formula; symmetry; system; theory; remark; result
cubic Mo2AuSe4; Fd-3m; lattice fixed to that of Cr2AuSe4; N12; -; "DOS within ~0.4 eV of E_F 0.979 states/eV per atom; spin polarization near E_F 21.85 %; maximum site-projected spin moment 0.664 μB"
Nb2WMoSe8; Pmm2; +1.5% uniaxial strain along [100]; GFN1-xTB (tight binding); doubtful: it relaxed to a cell whose proportions differ from the given one's by over 8%; "DOS within ~0.4 eV of E_F 0.569 states/eV per atom; ΔE vs. the undeformed cell 1.442 meV/atom; stress along the uniaxial loading direction (positive for tension) 1.537 GPa"